DFT results

amorphous phase of SrTiO₃, reaction Sr-O + H2 → Sr-H + H-O of one molecule with one Sr-O bond, at one 2.48 Å bond picked as typical, with the attacked Sr bonded to 6 O, and the leaving O to 1 Ti and 3 Sr at angles of 99°, 110° and 149° to the bond, with the molecule beside it, before it reacts by r2SCAN+rVV10 (remark: a learned potential made the glass; other bonds change too) -> partial charge of the attacked strontium from Bader analysis 1.62 e, net Bader charge on the departing O -1.31 e, atoms-in-molecules (AIM) net charge of the molecule's attacking hydrogen -0.02 e, partial charge (Bader) on the transferred H -0.03 e